First-principles data

Within r²SCAN, Ca3Ag2Ga intermetallic (space group P4/mmm) (remark: without LO-TO splitting) is found to have a highest optical phonon frequency at Γ of 175 cm⁻¹. Rb2ZrCl6 (rubidium zirconium chloride) (space group R-3) (under biaxial strain of +2.4% in the (11-20) plane) was studied in rVV10 (remark: without LO-TO splitting), where its highest optical phonon frequency at Γ equals 317 cm⁻¹. Within LAK, MgY2Cu intermetallic (space group P4mm) is found to have a density of states within about 0.2 eV of the Fermi energy of 1.178 states/eV per atom and a ⟨v_F⟩ of 3.316 10⁵ m/s. InGaAl4Sb6 (space group P3m1) was studied in HSE06, where its calculated E_g equals 0.78 eV.